DFT results

RPBE//rev-vdW-DF2 gives the reaction Ru(tmm)* + O* → Ru(CH2C(CH)CH2)* + OH* on Ru(10-11) (tmm: trimethylenemethane) an activation energy relative to the separately adsorbed reactants of 1.55 eV.
r2SCAN+rVV10//rev-vdW-DF2 gives the reaction Mo(EtCp)* + O* → Mo(cyclo[C(CH2CH2)CHCHCHCH])* + OH* on Mo(110) (remark: the same calculation in rev-vdW-DF2 missed its lab check) an activation energy relative to the separately adsorbed reactants of 1.94 eV.